Calculated properties

## a-SiO$_{2}$ (4.1 OH/nm²), etch step (*O)SiF3 + NH3(g) → *OH + SiF3(NH2)(g) (NH3 breaking the last Si-O back bond; once the site has reacted with 2 HF), Si site with initial Si-F bond lengths of 1.56, 1.57 and 1.57 Å and Si-O of 1.60 Å, cleavage of the 1.60 Å bond, 1.45 nm² surface cell
transition-state theory on rev-vdW-DF2//r²SCAN+rVV10 results
remark: r2SCAN+rVV10 missed its lab check on barriers; a higher saddle may lie on the way; one patch of a glass that a learned potential made; one site of one small amorphous model; the surface is metastable, as it has a lower form
log10(r/s⁻¹) for barrier crossing per vacant site from the gas at 1 Torr and 250 °C: -5.2
log10(r/s⁻¹) for barrier crossing per vacant site from the gas at 1 Torr and 600 °C: -2.5
log10 of the rate constant in s⁻¹ for reaction from the adsorbed state at 25 °C: -12.3
log10 of the rate constant in s⁻¹ for reaction from the adsorbed state at 250 °C: -1.3
log10 of the rate constant in s⁻¹ for reaction from the adsorbed state at 600 °C: 4.5

## otherwise hydrogen-covered silicon (001)-(2×1) surface with SB steps in the rebonded configuration, reaction GeH4(g) → GeH3* + H* (dissociative adsorption) at two neighbouring rebonded atoms at a step's foot (bare Ge and bare Ge), 4.73 nm² surface cell
transition-state theory on HSE06-D3(BJ)//r²SCAN+rVV10 results
remark: r2SCAN+rVV10 missed its lab check on barriers
log10(rate/s⁻¹) per free site from the gas at 1 Torr, 400 °C: 4.5
log10(rate/s⁻¹) per free site from the gas at 1 Torr, 600 °C: 4.2
log10(rate/s⁻¹) per free site from the gas at 1 Torr, 800 °C: 4.1
log10(rate/s⁻¹) per free site from the gas at 1 Torr, 1000 °C: 4.0
log10 of the rate constant in s⁻¹ from the adsorbed state at 400 °C: 10.9
log10 of the rate constant in s⁻¹ from the adsorbed state at 600 °C: 11.1

## Si(111), with one H on each top Si atom, etch step (*Si)SiCl3 + HCl(g) → *SiH + SiCl4(g) (HCl breaking the last Si-Si back bond), 1.15 nm² cell
transition-state theory on HSE06-D3(BJ)//r²SCAN+rVV10 results
remark: r2SCAN+rVV10 missed its lab check on barriers
log10(rate/s⁻¹) per free site, from the gas at 1 Torr and 25 °C: -31.0
log10(rate/s⁻¹) per free site, from the gas at 1 Torr and 250 °C: -16.6
log10(rate/s⁻¹) per free site, from the gas at 1 Torr and 600 °C: -8.8
log10 of the rate constant (s⁻¹) from the adsorbed state at 25 °C: -25.5
log10 of the rate constant (s⁻¹) from the adsorbed state at 250 °C: -9.7

## H-precovered Si$_{0.75}$Ge$_{0.25}$(001)-(2×1), reaction site excepted, under −1.0% epitaxial strain to match Si, reaction SiHCl3(g) → SiHCl2* + Cl* (dissociative adsorption) at the two atoms of one dimer (bare Si and bare Si), 2.36 nm² surface cell
transition-state theory on r²SCAN+rVV10 results
remark: this method missed its lab check on barriers; one random arrangement of the alloy
log10(rate/s⁻¹) per free site from the gas at 1 Torr, 400 °C: 1.6
log10(rate/s⁻¹) per free site from the gas at 1 Torr, 600 °C: 1.6
log10(rate/s⁻¹) per free site from the gas at 1 Torr, 800 °C: 1.6
log10(rate/s⁻¹) per free site from the gas at 1 Torr, 1000 °C: 1.7
log10 of the rate constant in s⁻¹ from the adsorbed state at 400 °C: 10.4
log10 of the rate constant in s⁻¹ from the adsorbed state at 600 °C: 10.7

## otherwise H-terminated 4H-SiC(000-1), reaction C2H4(g) → C2H4* (addition to dangling bonds; one C atom bonds to each site) at two neighbouring top atoms (bare C and bare C), 0.98 nm² surface cell
transition-state theory on RPBE//r²SCAN+rVV10 results
remark: r2SCAN+rVV10 missed its lab check on barriers; a spin crossing wasn't calculated; its electronic state is in doubt
log10(rate/s⁻¹) per free site from the gas at 1 Torr, 1100 °C: 0.9
log10(rate/s⁻¹) per free site from the gas at 1 Torr, 1350 °C: 1.2
log10(rate/s⁻¹) per free site from the gas at 1 Torr, 1600 °C: 1.5

## (0001)-oriented beta-Si$_{3}$N$_{4}$ with surface concentrations of 6.0 NH$_{2}$/nm2 and 6.0 NH/nm2, reaction N-H* + SiHCl3 → N-SiCl3* + H2 (first ligand exchange), 1.50 nm² supercell
transition-state theory on HSE06-D3(BJ)//r²SCAN+rVV10 with a CCSD(T) cluster correction results
remark: r2SCAN+rVV10 missed its lab check on barriers
log10(r/s⁻¹) per free site from the gas at 1 Torr and 100 °C: -10.0
log10(r/s⁻¹) per free site from the gas at 1 Torr and 200 °C: -7.8
log10(r/s⁻¹) per free site from the gas at 1 Torr and 300 °C: -6.4
log10(r/s⁻¹) per free site from the gas at 1 Torr and 400 °C: -5.4
log10 of the rate constant (s⁻¹) for reaction from the adsorbed state at 100 °C: -6.7
log10 of the rate constant (s⁻¹) for reaction from the adsorbed state at 200 °C: -2.8

## hydroxylated MgO(111), with 13.1 bridging OH per nm², etch step *Mg + *OH + HCl(g) → *Mg-Cl + H2O(g) (HCl turning OH into H2O), 0.91 nm² surface cell
transition-state theory on rev-vdW-DF2//r²SCAN+rVV10 results
remark: not checked against measurements; a barrierless path may exist; a higher saddle may lie on the way; the saddle covers only a later part of the step; the saddle may be that of another motion
log10(r/s⁻¹) for barrier crossing per vacant site from the gas at 1 Torr and 250 °C: 4.7
log10(r/s⁻¹) for barrier crossing per vacant site from the gas at 1 Torr and 600 °C: 4.3
log10(k/s⁻¹) for barrier crossing from the start of the reaction path at 25 °C: -0.5
log10(k/s⁻¹) for barrier crossing from the start of the reaction path at 250 °C: 5.5
log10(k/s⁻¹) for barrier crossing from the start of the reaction path at 600 °C: 8.7

## pristine Ge(100) in the p(2×2) asymmetric-dimer structure, etch step CH2F2(g) → CH2F (on 1 Ge) + F (on 1 Ge) (CH2F2 breaking its C-F bond), 1.28 nm² surface cell
transition-state theory on rev-vdW-DF2//r²SCAN+rVV10 results
remark: not checked against measurements
log10(r/s⁻¹) for barrier crossing per vacant site from the gas at 1 Torr and 25 °C: -5.7
log10(r/s⁻¹) for barrier crossing per vacant site from the gas at 1 Torr and 250 °C: -2.3
log10(r/s⁻¹) for barrier crossing per vacant site from the gas at 1 Torr and 600 °C: -0.3
log10 of the rate constant in s⁻¹ for reaction from the adsorbed state at 25 °C: 1.0
log10 of the rate constant in s⁻¹ for reaction from the adsorbed state at 250 °C: 5.8
log10 of the rate constant in s⁻¹ for reaction from the adsorbed state at 600 °C: 8.4

## clean β-Ga$_{2}$O$_{3}$(010) surface, ligand transfer O* + CCl4 → O-CCl3* + Cl*, which hands Cl to a top Ga atom (originally bonded to 3 O), 1.37 nm² surface cell
transition-state theory on rev-vdW-DF2//r²SCAN+rVV10 results
remark: not checked against measurements; its electronic state is in doubt; the path was followed in a higher electronic state; the surface is metastable, as it has a lower form
log10(rate/s⁻¹) per free site, from the gas at 1 Torr and 150 °C: 4.6
log10(rate/s⁻¹) per free site, from the gas at 1 Torr and 250 °C: 4.0
log10(rate/s⁻¹) per free site, from the gas at 1 Torr and 350 °C: 3.7
log10 of the rate constant (s⁻¹) from the adsorbed state at 150 °C: 8.2
log10 of the rate constant (s⁻¹) from the adsorbed state at 250 °C: 9.1
log10 of the rate constant (s⁻¹) from the adsorbed state at 350 °C: 9.8

## fluorine-terminated m-HfO$_{2}$(-111) with a F surface density of 18.3 nm⁻², ligand transfer F* + SiCl2(CH3)2 → Cl* + SiFCl(CH3)2, which hands Cl to a top Hf atom (originally bonded to 5 F and 3 O), 1.31 nm² surface cell
transition-state theory on RPBE//r²SCAN+rVV10 results
remark: r2SCAN+rVV10 missed its lab check on barriers; a lower path may exist; the starting site has a lower form; the surface is metastable, as it has a lower form
log10(rate/s⁻¹) per free site, from the gas at 1 Torr and 150 °C: -27.9
log10(rate/s⁻¹) per free site, from the gas at 1 Torr and 250 °C: -22.5
log10(rate/s⁻¹) per free site, from the gas at 1 Torr and 350 °C: -18.9